TaPbSe2 in P-6m2, (11-20) surface plane, 8.5 Å film
functional: r2SCAN+rVV10
remark: doubtful: it includes the strain energy of another functional's geometry
E_surf: 1.1 J m⁻²

Li2TaNbO6 in R-3, (11-20) surface plane, 5.2 Å film
functional: HSE06@PBE
remark: doubtful: the cells may differ in a second way, such as a distortion that only some of them made, so their differences needn't come from the stated change
calculated E_g^dir: 5.568 eV

hexagonal CdSe, (11-20) surface plane, 4.3 Å film
functional: GLLB-SC
calculated E_g^dir: 3.834 eV
lab value: bulk CdSe (hexagonal, P63mc): band gap 1.74 eV

BN in P-6m2, S_N defect (site 1 of 2), 1 in 18
functional: rev-vdW-DF2
remark: doubtful: the cell's symmetry or starting geometry may have kept it from a lower structure
maximum local spin moment: 0.092 μ_B